DFT results

compound; symmetry; case; functional; surface energy [J m⁻²]
Na₂(NH₃)H₂; Cm; (001) surface plane; r2SCAN+rVV10; 0.26